Calculated properties

Formula & Space group & System & Theory & Remark & O 1s XPS chemical shift vs. the mean of all oxygen sites in the defect-free crystal [eV] \\
\hline
ZnGaInO$_{4}$ & #10 & O$_{i}$–Al$_{Zn}$ complex, Ga and Zn ordered in rows, charge -1, on the O site with 2 Ga at 1.89 to 1.90 Å and 2 Zn at 1.99 to 2.34 Å, atom: O with 1 Al at 1.76 Å, 1 Ga at 1.79 Å and 1 Zn at 2.04 Å, part of the defect & PBEsol ΔSCF on r2SCAN geometries & such values missed their lab check & -1.64 \\